First-principles data

fluorinated m-HfO2(-111) at a coverage of 18.3 F atoms nm⁻², surface O atom (bonded to 3 Hf; 4.7 Å below the adsorbate-free surface's top heavy atom; one of 3 alike) beside intact adsorbed SiMe3Cl, 0.76 nm⁻² coverage by PBEsol ΔSCF on r2SCAN+rVV10 geometries (remark: its lab check passed, but had no case like this; the surface is metastable, as it has a lower form; a bond of the surface opens) → core-level O 1s binding energy (from the vacuum level of the adsorbate-free surface, calibrated to one measured line) 537.36 eV, core-level O 1s binding-energy shift (relative to the substrate's own line) -0.47 eV
non-crystalline SiO2 carrying 4.1 OH per nm² of surface, surface O atom (bonded to Si, and to Hf of the adsorbate; 0.7 Å below the adsorbate-free surface's top heavy atom) beside reacted Hf(OEt)4 (split into C6H15HfO3 (on O) and C2H5O (on Si)), 0.34 nm⁻² coverage by PBEsol ΔSCF on r2SCAN+rVV10 geometries (remark: its lab check passed, but had no case like this; one small patch, and a learned potential made the glass; the surface is metastable, as it has a lower form; other products may be lower) → core-level O 1s binding energy (from the vacuum level of the adsorbate-free surface, calibrated to one measured line) 536.19 eV, core-level O 1s binding-energy shift (relative to the substrate's own line) -1.98 eV